Computed values

mTASK gives the (010) IrSnSe surface (space group P21/c) (9.5 Å film) an IP of 4.27 eV.
HISS predicts that the (100) Cs2NiCl5 surface (space group I4mm) (10.8 Å film) has an IP of 7.96 eV.
HISS predicts that the (11-20) surface of InNiO3 (space group R3c) (7.8 Å film) has an IP of 7.88 eV.
SOGGA predicts that a free-standing 2D crystal of PbZnSeTe (space group P3m1) (1 layer) (remark: doubtful) has an IP of 5.58 eV.